First-principles data

crystal  symmetry  system  functional  remark  result
half-SH, half-H terminated Ge(100)-(2×1) surface (one of each per dimer, every SH on the same side of the row)  -  etch step (*Ge)2(*GeH)Ge(SH) + HF(g) + H2O(g) → (*Ge)2GeF(SH) + *GeH2 + H2O(g) (HF breaking the Ge-Ge dimer bond, with H2O as the proton's relay), site atom Ge initially bonded to S (2.26 Å) and three Ge (2.45, 2.46, 2.50 Å), 1.28 nm² supercell  transition-state theory on HSE06-D3(BJ)//r2SCAN+rVV10  r2SCAN+rVV10 missed its lab check on barriers  log10 of the kinetic constant in s⁻¹ for the adsorbed molecule passing over the barrier at 25 °C -15.4; log10 of the kinetic constant in s⁻¹ for the adsorbed molecule passing over the barrier at 250 °C -3.9; log10 of the kinetic constant in s⁻¹ for the adsorbed molecule passing over the barrier at 600 °C 2.2
reaction PtF6(g) + 3/2 (CH3)2NNH2(g) → Pt(s) + CH3NCH2(g) + HCN(g) + 1/2 N2(g) + 6 HF(g)  -  -  RPBE//rev-vdW-DF2  this method missed its lab check, putting depositions too far uphill  reaction energy (electronic) -7.12 eV; ΔrG at 200 °C, pi = 1 bar for every gas -11.68 eV; ΔrG at 300 °C, pi = 1 bar for every gas -12.55 eV; ΔrG at 400 °C, pi = 1 bar for every gas -13.41 eV
a-Al2O3 with F (reconstructed)  -  one impact of a neutral 25 eV Ar atom, normal incidence, aimed 0.1 Å from the highest atom (F), path passing 0.07 Å from F 1.3 Å above the top and 0.98 Å from Al at the top, slab at 0 K, depth below the host's highest atom (negative above)  r2SCAN molecular dynamics  one trajectory, not a mean; a learned potential made the glass  depth coordinate of the projectile at time 1.2 fs -4.54 Å; depth coordinate of the projectile at time 7.1 fs -3.89 Å; depth coordinate of the projectile at time 13 fs -3.25 Å; depth coordinate of the projectile at time 20.5 fs -2.58 Å; depth coordinate of the projectile at time 39.8 fs -1.94 Å; depth coordinate of the projectile at time 67 fs -1.32 Å
monoclinic hafnium oxide  -  yttrium–carbon complex (Y_{Hf}–C_{O}), most favourable atomic arrangement for each defect charge  HSE  not checked against measurements  lowest principal value of the elastic dipole tensor for q = +3, EF = E_VBM (positive = expansive) 4.2 eV; elastic dipole P_mid (intermediate eigenvalue, positive for outward expansion of the crystal), charge +3, EF = VBM 15.5 eV; maximum eigenvalue of the elastic dipole tensor Pij for q = +3 and EF = E_VBM (positive = expansive) 21.4 eV
amorphous In-Ga oxide (In:Ga = 1:2)  -  O atom (neighbours Ga at 1.95 Å (which has 5 O), In at 2.10 Å (6 O), In at 2.11 Å (6 O); 3.62 Å from the defect) at an O vacancy (charge 0; the missing O was bonded to 2 In and 1 Ga; nearest metals Ga at 1.6 Å, In at 1.9 Å, In at 2.4 Å, Ga at 3.0 Å and Ga at 3.4 Å)  r2SCAN with a full core hole  such values missed their lab check; a learned potential made the glass  oxygen K-edge absorption threshold shift ΔE relative to the same atom in the absence of the defect 0.10 eV; change in oxygen K-edge X-ray absorption centroid energy from that of the same atom without the defect 0.25 eV
pseudomorphic Al0.25Ga0.75N layer on a GaN(0001) substrate  -  Ga atom (bonded to 3 N at 1.95 to 2.00 Å; 1.9 Å from the defect's centre; 3.5 Å into the GaN from the interface at the Ga face (0001) of GaN) at an N vacancy (charge 0; spin moment 1 μB; 4.2 Å into the GaN from the interface at the Ga face (0001) of GaN) in a stack  HSE06 ΔSCF  atoms' shifts narrowly missed their lab check; one small model of the interface; the alloy is an ordered stand-in; the mean of any spin-split line  Ga 2p CLS vs. the same atom with the defect absent -0.23 eV
rutile tin dioxide  P42/mnm  vacancy–zinc complex (V_{O}–Zn_{Sn}), most favourable atomic arrangement for each defect charge  HSEsol  not checked against measurements  relaxation volume in charge state +2 with the Fermi level at the valence band maximum 1.8 Å^3; ΔV_rel (q = +2, EF = EC) 18.9 Å^3; biaxial strain coefficient of the formation energy ((001) plane, tensile strain positive) in charge state +2, Fermi energy at the valence-band maximum 55 meV/%; rate of change of the formation energy with uniaxial-stress tensile strain along [100], q = +2, Fermi energy at the valence band edge, lowest value over orientations -21 meV/%; strain coefficient of the formation energy (tension positive) for uniaxial loading along [100] with free lateral relaxation, most positive over orientations, charge +2, Fermi level at EV 43 meV/%
hexagonal gallium nitride  -  rhodium interstitial, charge +2, spin 1/2, about Cs symmetry, nucleus: Ga with 4 N at 1.94 Å, 4.19 Å from the atom with the most spin  HSE  the isotropic part lacks core polarization  ⁶⁹Ga isotropic hyperfine coupling 149 MHz; dipolar hyperfine coupling T(⁶⁹Ga) (A∥ = A_iso + 2T) 12.7 MHz
hexagonal AlN (aluminum nitride)  P63mc  cleavage fracture on (10-14) planes, wurtzite-type crystal structure  r²SCAN  this method missed its lab check; the clean faces are a reconstruction, which may need heat to form; may depend on the slab's thickness; leaves out plastic flow and lattice trapping  minimum Griffith mode-I fracture toughness over crack-front directions 1.44 MPa m^0.5; Griffith fracture toughness K_Ic (max. over crack front orientations) 1.46 MPa m^0.5
gas-phase dissociative ionization e⁻ + TeMe(OSiMe3) → TeMe + OSiMe3⁺ (rearranged) + 2 e⁻  -  -  ωB97M-V//ωB97X-D3(BJ)  not checked against measurements  minimum energy thermochemically required for the reaction at 0 K 8.67 eV
a-InGaO (In:Ga = 3:1)  -  In atom (bonded to 6 O; to 5 O without the defect; 3.76 Å from the defect) at an O vacancy with one H 2.3 Å away (charge -1; as H on metal; the missing O was bonded to 3 In; the metals nearest to the vacant site are In at 1.3 Å, In at 2.0 Å, In at 2.5 Å, In at 3.7 Å and In at 3.8 Å)  HSE06 on r2SCAN geometries  such values missed their lab check, which had only other elements; a learned potential made the glass; the structure isn't a minimum in HSE06; it may ionize in a larger cell; metals trap two of the electrons, and in HSE06 such forms are almost never as stable as charge +1  C_Q(¹¹⁵In) -364 MHz
gas-phase dissociative ionization e⁻ + Sc(NH2)(OEt)2 → Sc(NH2)(OEt) + OEt⁺ (rearranged) + 2 e⁻  -  -  B2GP-PLYP-D3(BJ)//ωB97X-D3(BJ)  not checked against measurements  minimum energy thermochemically required for the reaction at 0 K 11.36 eV
a-InGaO (In:Ga = 1:5)  -  Ga atom (bonded to 5 O at 1.82 to 2.25 Å), non-defective cell, melt-quench realization 6  r2SCAN with semicore states  such values missed their lab check; a learned potential made the glass  ⁷¹Ga quadrupolar coupling constant C_Q 27.8 MHz
fluorinated monoclinic HfO2(-111), with 18.3 F per nm²  -  reaction Hf(CH3COO)4* → Hf vacancy + Hf(CH3COO)4(g) at a top Hf atom (originally bonded to 6 F; already out on the surface, 6.3 Å from its lattice site), in a rebuilt form of the surface, 1.31 nm² cell  HSE06-D3(BJ)//r2SCAN+rVV10  not checked against measurements; crowded by its periodic images; includes a rearrangement of the surface; the surface has many rebuilt forms, and lower ones may exist; the surface is metastable, as it has a lower form  etch product desorption energy 4.42 eV
Al2SiO5 in non-crystalline form  -  one Ne atom, at one cell's bottleneck, in a ring of 3 Al, 3 Si and 6 O atoms, centred 1.65 Å from the nearest atom of the undisturbed glass, closest contact Ne to O 2.29 Å  r2SCAN+rVV10  a learned potential made the glass; bonds of the glass change  length of the diffusive jump over the energy barrier 5.8 Å; maximum displacement of any glass atom between the initial and final states of the hop 0.2 Å; activation energy for that single hop out of the shallower well (coarser computational settings) 0.73 eV; barrier height of that single hop above the lower of its two minima, at coarser numerical settings 1.01 eV
CH3O adsorbed on Mo(110) precovered with 6.2 O per nm²  -  1.12 nm² cell  rev-vdW-DF2  -  shortest O-Mo distance (adsorbate O, surface Mo) 2.10 Å; intra-adsorbate C–H bond length 1.10 Å; intra-adsorbate C–O bond length 1.45 Å
gaseous BHEt  -  name: ethylhydridoboron  binary-encounter-Bethe (BEB) theory on G0W0 levels//ωB97X-D3(BJ)  not checked against measurements  peak position of the electron-impact ionization cross section 68 eV
hydroxylated hexagonal La2O3(0001) at a coverage of 10.0 OH per nm²  -  band of the bend of OH bonded to three La (the 3rd highest in wavenumber of 4 such; 3 modes per cell) at the reacting site after the step O-H* + O-HfCl3* → (O)2HfCl2* + HCl (earlier: HfCl4 binds at O-H and loses Cl as HCl), 1.2 nm² surface cell  r2SCAN+rVV10  such values missed their lab check in r2SCAN+rVV10; one of several forms of this termination; the product may have lower forms; less sure, as it couples to atoms that were held  ν̃_harm of the band's lowest-wavenumber component 489 1/cm; maximum harmonic wavenumber among the band's modes 541 1/cm
chlorine on an outer S site in a free-standing TiS3 monolayer  -  -  r2SCAN+rVV10  such values missed their lab check  (0/+) donor level above the valence band 0.18 eV; (0/+) donor level below the conduction band 0.34 eV; vacuum-referenced (+1/0) charge transition level -5.41 eV
nickel interstitial in amorphous As2Se3  -  midgap Fermi level  HSE06 on r2SCAN geometries  the same calculation in r2SCAN missed its lab check; a learned potential made the glass; the guest binds to a flaw of the glass in some cells  stable charge state q 0.00 e
monoclinic ZrO2  P21/c  Al on Zr's site next to Cl on O's site, charge -1, spin 1/2, on the O site with 3 Zr at a mean 2.09 Å, about C1 symmetry, nucleus: Zr with 7 O at 2.05 to 2.31 Å, 5.65 Å from the atom with the most spin  r2SCAN on HSE06 geometries  hardly checked against measurements for such a metal; the orbital term is left out, and may be large; the isotropic part lacks core polarization; in a test radical the isotropic part was over 25% off the all-electron value  axial hyperfine parameter b of ⁹¹Zr (defined by A∥ = a + 2b) 0.45 MHz
single cobalt adatom on Cu(100) whose surface layer is a quarter Pb  -  -  r2SCAN+rVV10  not checked against measurements; the adatom is metastable, as it's lower once it enters or rearranges the surface; the added element's arrangement is assumed  lowest-barrier direction's hop activation energy 0.541 eV; energy barrier for the exchange mechanism with a surface atom 0.297 eV
monoclinic (P21/c) HfO2 with N on 3.12% of the anion sites and compensating vacancies on 1.56% of the O sites  -  clamped to the polar phase's (001) plane at -2% biaxial strain, in its own lowest orientation, Hf32O61N2 cell  r2SCAN+rVV10  not checked against measurements  energy referenced to the polar Pca21 film -40.6 meV per formula unit
hexagonal Co (cobalt)  P63/mmc  uniaxial tension along [0001] superimposed on a constant hydrostatic pressure of 8 GPa, other stress components relaxed, stress and strain relative to the hydrostatic state  GGA-PBEsol  not checked against measurements; in PBEsol an instability sets in before the peak  theoretical tensile strength, taken at the first true-stress peak 48.4 GPa; engineering strain corresponding to the ideal tensile strength 27.5 %
Si dangling bond (backed by two O and one Si) with Al in place of the Si near the interface of SiO2 on Si(001) (model 2)  -  at a depth of 0.9 Å in amorphous SiO2 from interface 1  HSE  one site in one model; the defect moves or rebonds away from this site  total spin moment in charge state -2 0.00 μ_B; nearest-neighbor distance of the Al atom, to O, charge state -2 1.744 Å; IAO charge of the Al atom, charge state -2 1.14 e
Co(acac)2 adsorbed on Co/Si-terminated CoSi(100) precovered with 14.1 Si per nm²  -  1.56 nm² cell, acac: acetylacetonate  RPBE//rev-vdW-DF2  the same calculation in rev-vdW-DF2 missed its lab check on clean surfaces; the surface itself rearranges; an adsorbed state may be short-lived  energy of adsorption (negative = exothermic) 0.29 eV; coverage-induced change in adsorption energy from the clean surface (positive if weaker) 0.51 eV
β-Ga2O3(-201) slab in vacuum (6 cation layers, bulk space group C2/m)  -  2 Cl for each of 1 O removed from each face per 45 Å² cell, 2×1, Miller indices referred to a 12.2 × 3.0 × 5.8 Å cell  r2SCAN+rVV10  not checked against measurements  percent change in the distance between cation planes 1 and 2 with respect to the bulk (counting inward from each surface and averaging the two) -9.0 %; percent change in the distance between cation planes 2 and 3 with respect to the bulk (counting inward from each surface and averaging the two) 1.8 %; percent change in the distance between cation planes 3 and 4 with respect to the bulk (counting inward from each surface and averaging the two) 1.0 %
wurtzite ZnO  P63mc  Se on O's site, net spin 0 μB at charge +2 and 1 μB at charge +1  DD-r2SCAN  one vibration describes it poorly; such barriers missed their lab check, and real ones can be far lower  ΔEb for hole capture, q = +1 (classical, from potential energy curves along the configuration coordinate) 0.63 eV
N_O in the TiN(001)/a-Al2O3/TiN(001) stack with 5.2 excess O per nm²  -  3-fold Al-coordinated site in a-Al2O3, 5.3 Å from the electrode's outermost plane at interface 1, 8.6×10¹³ cm⁻²  LAK  one site in one model; the defect moves or rebonds away from this site; includes a wider rearrangement of the stack; a lone defect's would differ; not checked against measurements  E^f at EF of the metal electrode, vs. N2 and O2 molecules 4.51 eV
otherwise H-covered Si(110)  -  band of the scissor of SiH2 bonded to Cl and Ge (one mode per cell) at the reacting site after the step SiH2Cl2(g) → SiH2Cl* + Cl* (at two bonded surface atoms (bare Si and bare Ge)), 1.3 nm² cell  GGA-PBEsol  not checked against measurements; the product may have lower forms; rough, from few k-points  per-cell infrared absorption intensity summed over x and y in the surface plane 170 km/mol
buckled-dimer Si0.5Ge0.5(100)p(2×2) surface without adsorbates  -  surface Si atom (bonded to 3 Ge, and to N of the adsorbate; 0.4 Å below the adsorbate-free surface's top heavy atom) beside reacted HfCp(NMe2)3 (split into C9H17HfN2 (on Ge) and C2H6N (on Si)), surface coverage 0.82 nm⁻²  PBEsol ΔSCF on r2SCAN+rVV10 geometries  its lab check passed, but had no case like this; one random arrangement of the alloy; other products may be lower  Si 2p3/2 BE (vs. E_vac of the adsorbate-free surface, one-point calibration to experiment) 104.61 eV; ΔBE(Si 2p3/2) vs. the substrate peak 0.31 eV
amorphous Ga-Zn oxide (Ga:Zn = 1:1)  -  Ga atom (bonded to 4 O; 3.84 Å from the defect) at interstitial H (charge -1; as H on metal; nearest metals Zn at 1.6 Å, Zn at 1.8 Å, Ga at 2.9 Å, Zn at 3.2 Å and Zn at 3.3 Å)  LAK on r2SCAN geometries  such values missed their lab check; a learned potential made the glass; usually not the lowest form at this charge  ⁷¹Ga quadrupolar coupling constant C_Q -24.7 MHz